We ran HSE on Mg2Hg2STe3 (P3m1, No. 156) and found that its formation energy is -0.66 eV/atom.
We ran r²SCAN on Tl2NaSbO4 (I-4, No. 82) (remark: doubtful: it relaxed to a cell whose proportions differ from the given one's by over 8%) and found that its formation energy is -1.24 eV/atom.